Tl₂WCl₄Br₂ (space group C2/m), V_Tl (q = 0) center, 36 atoms/cell by r2SCAN+SOC → electronic density of states near the Fermi level (within about 0.4 eV) 0.688 states/eV per atom
Ag₁₂Zn₃Ga intermetallic (space group P4/mmm), V_Ag (q = 0) center (site 5 of 5), 32 atoms/cell by r2SCAN-L → electronic density of states near the Fermi level (within about 0.4 eV) 0.284 states/eV per atom
Pd12Au3Bi (space group P4/mmm), Li substituting for Pd (site 3 of 5), 1 in 24 by PBEsol → electronic density of states near the Fermi level (within about 0.4 eV) 1.023 states/eV per atom
Nb₁₃Au₃ intermetallic (space group Pmmm) by HISS → electronic density of states near the Fermi level (within about 0.4 eV) 0.813 states/eV per atom